Within r2SCAN, Br_P in zincblende BP is found to have a bromine Bader net charge at a total defect charge of +2 of -0.39 e, a bromine Bader net charge at a total defect charge of +1 of -0.32 e and a bromine Bader net charge at a total defect charge of 0 of -0.30 e.